{"compound": "Fe-Pt compound Fe₂Pt₃", "space_group": "I4/mmm", "method": "MACE-MPA-0 (machine-learned potential)", "min. optical phonon freq. at Γ (imag. as negative) [cm^-1]": 70.16}